{"compound": "Rh(CH2CHCH2)(CO)2 on Al/Rh-terminated RhAl(110) with 5.9 preadsorbed CH3 per nm²", "system": "slab area 1.01 × 10⁻¹⁴ cm² per cell", "method": "RPBE//rev-vdW-DF2", "remark": "the same calculation in rev-vdW-DF2 missed its lab check on clean surfaces", "adsorption energy (negative if bound) [eV]": 0.21, "change in adsorption energy from the clean surface (positive if weaker) [eV]": 1.68}
{"compound": "amorphous Ga-Zn-O with Ga:Zn = 1:2", "system": "O atom (bonded to 1 Ga and 3 Zn; 3.80 Å from the defect) at an O vacancy (charge +2; the missing O was bonded to 1 Ga and 3 Zn; nearest metals Zn at 2.3 Å, Zn at 2.4 Å, Zn at 2.7 Å, Ga at 3.0 Å and Ga at 3.5 Å)", "method": "r2SCAN meta-GGA", "remark": "such values missed their lab check; a learned potential made the glass", "quadrupole coupling C_Q of ¹⁷O [MHz]": 2.06, "field-gradient asymmetry η": 0.24}
{"compound": "otherwise H-covered Si(110)", "system": "band of the bend of SiH bonded to three Si (2 modes per cell) at the reacting site after the step GeH4(g) → GeH3* + H* (at two bonded surface atoms (bare Si and bare Si)), 1.3 nm² cell", "method": "DFT (PBEsol)", "remark": "not checked against measurements; the product may have lower forms", "infrared intensity (per cell, field normal to the surface) [km/mol]": 1.1}
{"compound": "wurtzite ZnO", "system": "S–N defect pair (SO–NO), charge -1, C1 symmetry, local vibrational mode: the 3rd highest of 4", "method": "r2SCAN meta-GGA", "remark": "its lab check passed, but had no case like this", "harmonic wavenumber [cm-1]": 634, "harmonic wavenumber (¹⁵N in place of ¹⁴N at the defect's N) [cm-1]": 617}
{"compound": "orthorhombic Pca2₁ Hf0.5Zr0.5O2", "system": "(101) film with εxx = εyy = 0% in the film plane, one Hf16Zr16O64 SQS supercell, homogeneous reversal via space group Pbcm, O atoms traversing the cation planes", "method": "r2SCAN+rVV10", "remark": "not checked against measurements", "switching barrier [meV per formula unit]": 153.9, "spontaneous polarization (half the charge switched along c) [μC/cm²]": 67.3, "spontaneous polarization (normal to the film) [μC/cm²]": 48.4}
{"compound": "gas-phase dissociation RhCp(CO)(thf)⁺ → Rh(CO)(thf) + Cp⁺", "system": "thf: tetrahydrofuran", "method": "ωB97M-V//ωB97X-D3(BJ)", "remark": "not checked against measurements", "dissociation energy at 0 K [eV]": 5.23}
{"compound": "amorphous In-Zn oxide (In:Zn = 1:5)", "system": "nearest metal to an H on metal at an O vacancy holding one H (charge -1; with two electrons trapped on metals)", "method": "r2SCAN meta-GGA", "remark": "such values missed their lab check; a learned potential made the glass; most sites may ionize in a larger cell; some sites include a lasting rearrangement of the glass; most sites are probably less stable than at charge +1", "size of the quadrupole coupling C_Q of ⁶⁷Zn (mean over 16 sites where that is Zn) [MHz]": 17.4, "size of the quadrupole coupling C_Q of ⁶⁷Zn (lowest of 16 sites where that is Zn) [MHz]": 8.6, "size of the quadrupole coupling C_Q of ⁶⁷Zn (highest of 16 sites where that is Zn) [MHz]": 36.0, "scatter (1σ) of the size of the quadrupole coupling C_Q of ⁶⁷Zn (over 16 sites where that is Zn) [MHz]": 8.3}
{"compound": "clean GaAs(110) surface with an adsorbed Bi_2 cluster", "system": "unreacted with the surface", "method": "DFT (PBEsol)", "remark": "the same calculation in r2SCAN+rVV10 missed its lab check", "energy of the heaped or upright form less the flat-lying form [eV]": 1.18}
{"compound": "amorphous In-Zn-O with In:Zn = 2:1", "system": "O atom (neighbours Zn at 1.83 Å (which has 3 O), Zn at 1.97 Å (5 O), In at 2.04 Å (4 O); 2.59 Å from the defect) at an O vacancy (charge +2; the missing O was bonded to 1 In and 3 Zn; nearest metals Zn at 1.9 Å, Zn at 2.3 Å, Zn at 2.4 Å, In at 2.5 Å and In at 3.3 Å)", "method": "LAK ΔSCF on r2SCAN geometries", "remark": "not checked against measurements; a learned potential made the glass; without the cell's charged background, about 0.2 eV higher per unit of positive charge", "core-level O 1s binding-energy shift (relative to its element's mean in the defect-free film) [eV]": 0.17}
{"compound": "cubic Y2O3", "system": "H–vacancy defect pair (H(i)–v(O)), charge +1, C1 symmetry, local vibrational mode: the 3rd highest of 3", "method": "r2SCAN meta-GGA", "remark": "the H fills the vacancy", "harmonic wavenumber [cm-1]": 854}
{"compound": "reactant complex (RC) of the gas-phase abstraction reaction Ta(N(CH3)2)5 + OH → Ta(CH3NCH2)(N(CH3)2)4 + H2O", "system": "spin multiplicity 2", "method": "PW6B95-D3(BJ)//ωB97X-D3(BJ)", "remark": "not checked against measurements", "enthalpy at 298 K relative to the separated reactants [kJ/mol]": -223.5}
{"compound": "F interstitial near the amorphous HfO2/amorphous In3GaZn2O8 interface", "system": "0.6 Å inside a-HfO2 from interface 2, Hf coordination number 1 (q = +1) and 2 (q = -1)", "method": "HISS", "remark": "one site in one model; shallow levels aren't counted; includes a wider rearrangement of the stack", "stable charge with the Fermi level at the VBM of amorphous In3GaZn2O8 [e]": 1, "stable charge with the Fermi level at the CBM of amorphous In3GaZn2O8 [e]": -1}
{"compound": "In-Ga-Zn oxide (amorphous, 1:4:1 metal atomic ratio)", "system": "O atom (neighbours Ga at 1.87 Å (which has 5 O), In at 2.06 Å (5 O), In at 2.13 Å (6 O); 2.66 Å from the defect) at an O vacancy holding one H (charge -1; as H on metal; the missing O was bonded to 2 Ga and 1 Zn; nearest metals Zn at 1.6 Å, Ga at 1.7 Å, Ga at 1.9 Å, Ga at 3.2 Å and Ga at 3.2 Å)", "method": "LAK on r2SCAN geometries", "remark": "such values missed their lab check; a learned potential made the glass; metals trap two of the electrons, and in HSE06 such forms are almost never as stable as charge +1", "quadrupole coupling C_Q of ¹⁷O [MHz]": 4.43, "field-gradient asymmetry η": 0.52}
{"compound": "beta-Si3N4", "space_group": "P6_3/m", "system": "O–B defect pair (ON–BSi), N site, CN = 3 (Si), d_avg = 1.74 Å, M = 1 μB (q = -1), 0 μB (q = -2), metastable at q = -1", "method": "HISS + one-dimensional multiphonon theory with HSE06 coupling", "remark": "one charge is never the lowest (negative U); the pair isn't bound at some charges; such values missed their lab check badly, and real capture can be far faster", "direct multiphonon capture cross-section at 300 K (electron capture at charge -1) [cm²]": 3.6e-17}
{"compound": "bixbyite In2O3", "space_group": "Ia-3", "system": "Hf on In's site next to interstitial F, charge 0, on the In site with 6 O at 2.13 to 2.23 Å, atom: O with 1 Hf at 2.06 Å, 3 In at 2.08 to 2.62 Å and 1 F at 2.38 Å, 2.1 Å from the defect", "method": "r2SCAN ΔSCF", "remark": "such values missed their lab check", "core-level O 1s binding-energy shift (relative to the perfect crystal) [eV]": -0.41, "initial-state part of the O 1s shift (relative to the perfect crystal) [eV]": -0.60, "final-state (screening) part of the O 1s shift (relative to the perfect crystal) [eV]": 0.19}
{"compound": "amorphous InGaZnO4", "system": "Zn atom (neighbours O at 1.99, 2.00 and 2.00 Å; nearest metal Zn at 2.70 Å; 1.91 Å from the defect) with the most spin in its sphere at an O vacancy holding one H (charge 0; as H on metal; the missing O was bonded to 1 Ga and 3 Zn; nearest metals Zn at 1.7 Å, Zn at 1.9 Å, Ga at 2.1 Å, Zn at 2.2 Å and In at 3.4 Å)", "method": "LAK on r2SCAN geometries", "remark": "not checked against measurements; a learned potential made the glass; it may ionize in a larger cell; the isotropic part lacks core polarization; this form is never the stable one in HSE06", "isotropic ⁶⁷Zn hyperfine coupling [MHz]": 400, "principal ⁶⁷Zn hyperfine value (smallest in size) [MHz]": 389, "principal ⁶⁷Zn hyperfine value (middle in size) [MHz]": 390, "principal ⁶⁷Zn hyperfine value (largest in size) [MHz]": 421}
{"compound": "α-Al2O3", "space_group": "R-3c", "system": "Tc-for-Al substitution (TcAl), charge 0, spin 1, about C1 symmetry, nucleus: O with 3 Al at 1.82 to 1.96 Å and 1 Tc at 2.04 Å, 2.04 Å from the atom with the most spin", "method": "r2SCAN on HSE06 geometries", "remark": "in a test radical the isotropic part was over 25% off the all-electron value", "isotropic ¹⁷O hyperfine coupling a [MHz]": -3.99, "axial ¹⁷O hyperfine coupling b (A∥ = a + 2b) [MHz]": -3.51}
{"compound": "hydroxylated m-HfO2(-111) slab with 2.3 singly coordinated and 2.3 bridge-bonded OH groups per nm² of surface", "system": "surface Hf atom (bonded to H and 6 O; 2.1 Å below the adsorbate-free surface's top heavy atom) beside intact adsorbed AlHMe2, at a coverage of 0.76/nm²", "method": "r2SCAN+rVV10", "remark": "a bond of the surface opens", "bond length Hf-H [Å]": 2.01, "shortest bond length Hf-O [Å]": 2.04, "longest bond length Hf-O [Å]": 2.17}
{"compound": "BaO in the rock-salt structure with Mg occupying 2 of the 16 Ba sites in the cell", "system": "one SQS realization, zero-stress geometry, s.g. Cm", "method": "DFT (PBEsol)", "remark": "not checked against measurements", "lowest zone-center optical phonon (32-atom cell, no LO-TO splitting) [cm-1]": 43, "highest zone-center optical phonon (32-atom cell, no LO-TO splitting) [cm-1]": 526}
{"compound": "C54 TiSi2(001)/3C-SiC(111) (Si-terminated) coincidence interface with W at a substitutional Ti site", "system": "most favourable site, one solute atom every 0.59 nm², surface cells coinciding 3:7, rotation angle 10.7°, SiC strained 1.6%/1%, a-shortest, c-longest axis setting", "method": "r2SCAN meta-GGA", "remark": "an idealized interface, with no sites tried inside the SiC", "shortest W-Si distance from the solute [Å]": 2.49, "shortest W-Ti distance from the solute [Å]": 2.91, "Bader charge of the W solute [e]": 0.02, "Voronoi volume of the W solute [Å³]": 14.0}
{"compound": "reaction Ru(chd)(CO)3* + O* → Ru(CO)3* + cyclo[CH(O)CH2CH2CHCHCH]* on Ru(10-11)", "system": "chd: 1,3-cyclohexadiene", "method": "harmonic transition-state theory on RPBE//rev-vdW-DF2", "remark": "a ligand is bound by another atom than usual; only an estimate, as no saddle converged", "log10 of the backward rate constant in s⁻¹ (300 °C, per site at unit coverages)": -0.7}
{"compound": "CpNi(allyl)/H2O2 thermal ALD process for Ni on a Ni(111) surface", "system": "doses: 10 Pa for 2 s then 100 Pa for 10 s, with 5 s purges", "method": "a mean-field microkinetic model on rev-vdW-DF2 (worse than guessing on published processes)", "remark": "this model missed its lab check; may miss an oxide, with no Hubbard U; the model has no sink for the precursor's carbon, so any that stays limits growth; self-limited growth", "net Ni growth per cycle (300 °C) [atoms/nm²]": 2.6, "net Ni growth per cycle (400 °C) [atoms/nm²]": 3.1}
{"compound": "Mn in place of Al at the Al3Sc(111) / TaN(0001) (WC-type, N-terminated) coincidence interface", "system": "area per solute 0.87 nm², supercell with 1:4 surface cells, rotation angle 0°, in-plane strains in TaN of -1.6% and -1.6%", "method": "r2SCAN meta-GGA", "remark": "this method missed its lab check; an idealized interface, with no sites tried inside the TaN; the conductor would break within itself first; the fracture surfaces are metastable", "Rice-Wang change in the work of separation per solute atom (negative if embrittling) (solute on the TaN fracture surface) [eV]": -0.69, "change in the work of separation per area (solute on the TaN fracture surface) [J/m²]": -0.13}
{"compound": "NiSi", "space_group": "Pnma", "system": "random distribution of Ti on the Ni sublattice, Ni-site fraction 24%, overall site fraction 12.0/100", "method": "DFT (PBEsol)", "remark": "the lattice partly rebuilt itself on relaxing; a cell changed shape, which a film might not allow", "typical distance from Ti to the nearest Ti [Å]": 2.85, "typical distance from Ti to the nearest Ni [Å]": 2.68, "typical distance from Ti to the nearest Si [Å]": 2.48, "typical distance from Ni to the nearest Ni [Å]": 2.62, "typical distance from Ni to the nearest Si [Å]": 2.28, "typical distance from Si to the nearest Si [Å]": 2.55}
{"compound": "bare (101) surface of anatase TiO2", "system": "ordered monolayer of the carboxylic acid C13H23F3O2 (R-COOH → RCOO* + H*, R = 12,12,12-trifluorododecyl, H* on a surface anion), coverage 3.45 molecules nm⁻², 2 per surface cell", "method": "optB88-vdW on rev-vdW-DF2 geometries", "remark": "not checked against measurements", "reaction energy per molecule (from the uncoated surface and the gas, negative if favourable) [eV]": -2.78}
{"compound": "CNH* → NH* + C* on aluminum/copper-terminated θ-CuAl2(101)", "method": "optB88-vdW//rev-vdW-DF2", "remark": "not checked against measurements; the surface itself rearranges", "reaction energy (each species adsorbed separately) [eV]": -0.73}
{"compound": "bare Mo(110) surface", "system": "surface Mo atom (bonded to H and 10 Mo; level with the adsorbate-free surface's top heavy atom; one of 2 alike) beside reacted NiCp2 (split into C10H9Ni (on Mo) and H (on Mo)), at a coverage of 0.89/nm²", "method": "PBEsol ΔSCF on r2SCAN+rVV10 geometries", "remark": "its lab check passed, but had no case like this; other products may be lower", "core-level Mo 3d5/2 binding energy (from the Fermi level, calibrated to one measured line) [eV]": 227.68, "core-level Mo 3d5/2 binding-energy shift (relative to the substrate's own line) [eV]": -0.21}
{"compound": "Zr on W's site in amorphous W64B20N16", "system": "mean over sites", "method": "r2SCAN meta-GGA", "remark": "not checked against measurements; a learned potential made the glass; other atoms move most in some hops; some hops end in hardly any well; some hops differ from the host atom's; sites were chosen for an easy hop of the host's atom", "activation energy of the vacancy hop relative to W's own (barrier difference less binding) [eV]": -1.15}
{"compound": "Ti3SiC2", "space_group": "P6_3/mmc", "system": "interstitial Pd (Pd(i)) diffusion", "method": "r2SCAN meta-GGA", "remark": "not checked against measurements", "migration barrier (within the (001) plane) [eV]": 0.20, "solution energy at the highest saddle (against bulk Pd) [eV]": 0.58}
{"compound": "amorphous In-Ga-Zn oxide (In:Ga:Zn = 5:1:3)", "system": "O atom (bonded to 3 In and 1 Zn; 3.87 Å from the defect) at interstitial H (charge -1; as a hydroxyl; nearest metals In at 2.5 Å, In at 2.6 Å, In at 2.6 Å, Ga at 2.7 Å and Zn at 3.0 Å)", "method": "r2SCAN meta-GGA", "remark": "such values missed their lab check; a learned potential made the glass; it may ionize in a larger cell; metals trap two of the electrons, and in HSE06 such forms are almost never as stable as charge +1; the sign means little, as η is near 1", "quadrupole coupling C_Q of ¹⁷O [MHz]": 2.13, "field-gradient asymmetry η": 0.99}
{"compound": "subsurface N_i beneath Si/Ti-terminated Ti5Si3(0001)", "system": "least tightly bound of 2 adsorbed N per cell (4.2 per nm²), incorporated at its most favorable site up to 2.15 Å into the slab, with the others kept on the surface", "method": "rev-vdW-DF2", "remark": "this method missed its lab check on pure metals; reference state: metastable, as a structure with one of the layer's atoms under the surface lies lower", "energy relative to N on the surface [eV]": -2.62}
{"compound": "gas-phase ligand exchange Ni(acac)2 + AlI3 → Ni(acac)I + Al(acac)I2", "system": "acac: acetylacetonate", "method": "ωB97M-V//ωB97X-D3(BJ)", "remark": "not checked against measurements; a ground state's spin is unsure", "reaction enthalpy at 298 K [kJ/mol]": -129.5, "Gibbs energy of reaction at 100 °C and 1 bar [kJ/mol]": -130.9, "Gibbs energy of reaction at 200 °C and 1 bar [kJ/mol]": -131.3, "Gibbs energy of reaction at 300 °C and 1 bar [kJ/mol]": -131.6, "Gibbs energy of reaction at 400 °C and 1 bar [kJ/mol]": -132.0}